Simulation summary

| Compound | Space group | System | Functional | Ga-N bond length (most elongated bond of this type) under a shear strain of 17.5% [Å] | Ga-N bond length (most elongated bond of this type) under a shear strain of 21% [Å] | Ga-N bond length (most elongated bond of this type) under a shear strain of 24.5% [Å] | Ga-N bond length (most elongated bond of this type) under a shear strain of 28% [Å] | Ga-N bond length (most elongated bond of this type) under a shear strain of 31.5% [Å] |
|---|---|---|---|---|---|---|---|---|
| GaN | P63mc | wurtzite structure, in shear on (11-20) along [0001], other stresses relaxed | DFT (r2SCAN) | 1.999 | 2.014 | 2.030 | 2.050 | 2.074 |